First-principles data

[r²SCAN, by a search for non-collinear orders] trigonal IrBiKO6 (P312): total magnetic moment allowing for noncollinear order = 0.00 μB per formula unit
[r²SCAN+U, by a search for non-collinear orders] tetragonal Cu3SiO4 (I-42m): total magnetic moment allowing for noncollinear order = 0.00 μB per formula unit